Q: What does HSE06 give for CaTi3N (P4/mmm, #123)?
A: The theoretical band gap is 0.00 eV.

Q: What does r2SCAN+rVV10 give for Ba2GeTe2Se2 (P21/m)?
A: The formation energy is -1.45 eV/atom.

Q: What does r2SCAN give for Tc3FeGa4 (P4/mmm, #123)?
A: The bulk modulus is 180 GPa.

Q: What does r2SCAN give for Ca2GaSbO6(111) surface (P21/c, #14)?
A: The surface energy is 1.49 J/m2.

Task: estimate the r2SCAN result for Ca13Nb3Si8O36 (P1, #1).
Answer: shear modulus 54 GPa and Young's modulus 138 GPa

Q: What does r2SCAN give for skutterudite PrRu4Sb12 (remark: 4f moments left out)?
A: The net magnetic moment is 0.00 μB/atom.

Q: What does r2SCAN give for LiNbO3-type ZnTiO3 (R3c)?
A: The electronic permittivity by r2SCAN is 5.52.

Q: What does r2SCAN+D4 give for PrUTe6 (Amm2, #38)?
A: The density is 7.53 g/cm³, the energy above competing phases is -10 meV/atom and the states at Fermi level is 0.59 per eV per atom.

Task: estimate the the study of doping limits (r2SCAN, against HSE06's band edges) result for Ba3Hf2O7 (I4/mmm, #139).
Answer: n-type doping limit below the conduction-band bottom 0.02 eV and p-type doping limit above the valence-band top 0.85 eV

Task: estimate the HSE06 result for a neutral O vacancy in SrSn3O4 (P-62c).
Answer: change of the net moment by a vacancy 0.00 μB

Task: estimate the r2SCAN result for Fe15GaGe4 (P4/mmm, #123).
Answer: mean energy of a set of vacancies 1.53 eV

Task: estimate the r2SCAN+rVV10 result for α-quartz beryllium fluoride(11-22) surface (P3121, #152).
Answer: surface energy 0.90 J/m2

Task: estimate the r2SCAN result for VRuP (Pnma, #62).
Answer: formation energy -0.80 eV/atom

Task: estimate the r2SCAN+rVV10 result for the (010) surface of Ca3Ni2Al9 (Immm) (no spin).
Answer: surface energy 1.14 J/m2

Q: What does r2SCAN give for Mg3NpN4 (P2/c)?
A: The theoretical band gap is 1.56 eV.

Q: What does r2SCAN give for Fe4Co5 (I4/mmm, #139)?
A: The root-mean-square Fermi velocity is 7.81 10⁵ m/s, the plasma frequency along a is 6.85 eV, the plasma frequency along b is 6.85 eV and the plasma frequency along c is 6.68 eV.

Q: What does r2SCAN for the defects, against the other code's G0W0 band edges give for SrY2O4 (Pnma)?
A: The p-type doping limit above G0W0's valence-band top is 1.30 eV and the n-type doping limit below G0W0's conduction-band bottom is 0.58 eV.

Q: What does PBEsol give for molybdenum tetraphosphide (MoP4) (C2/c, #15)?
A: The shear modulus is 102 GPa and the Young's modulus is 248 GPa.

Task: estimate the r2SCAN+U result for a neutral oxygen vacancy in MgVSi2O6 (C2/c, #15).
Answer: change of the net moment by a vacancy 0.00 μB

Task: estimate the RPBE result for NaMg3Al8(0001) surface (P3m1, #156) (remark: on the first side of (0001), nearest to Al).
Answer: energy of H2's fragments side by side in RPBE 0.17 eV

Q: What does r2SCAN give for La11V4O26(010) surface (P-1, #2)?
A: The adsorption energy of H2O by r2SCAN is -0.91 eV.

Q: What does HSE06 give for CaCu2O4 (I41/a)?
A: The theoretical band gap is 2.27 eV.

Task: estimate the r2SCAN result for CaGd2BeO5(210) surface (Pna21, #33).
Answer: ionization energy 5.36 eV

Q: What does r2SCAN+U give for KCrV2O7 (P2/c, #13)?
A: The bulk modulus is 72 GPa.

Q: What does r2SCAN give for Co2CuGe2 (Pnma, #62)?
A: The bulk modulus is 145 GPa.

Q: What does r2SCAN+rVV10 give for the (001) surface of La2Ti2O7 (P21)?
A: The semilocal electron affinity is 3.62 eV and the semilocal ionisation energy is 6.91 eV.

Task: estimate the r2SCAN result for the (101) surface of TmNiGe3 (Cmmm) (no spin).
Answer: work function 4.11 eV

Q: What does HSE06, as a correction to r2SCAN give for zircon-type lutetium orthovanadate(100) surface (I41/amd, #141)?
A: The electron affinity by HSE06 is 4.24 eV and the ionisation energy by HSE06 is 8.83 eV.

Task: estimate the PET-MAD result for Y3Pd2(10-11) surface (R-3, #148).
Answer: adsorption energy of whole CH4 by a learned potential, which relaxed the structures -0.31 eV

Q: What does r2SCAN give for FeAl6(110) surface (Cmcm, #63) (spin polarisation off)?
A: The surface energy is 1.32 J/m2.

Q: What does r2SCAN+rVV10 give for CuZnGaSe3 (Cm)?
A: The bulk modulus is 71 GPa.

Task: estimate the r2SCAN result for Hf15CdSi16 (Cm, #8).
Answer: density 9.86 g/cm³, energy above competing phases 68 meV/atom, cohesive energy 6.09 eV/atom and states at Fermi level 0.28 per eV per atom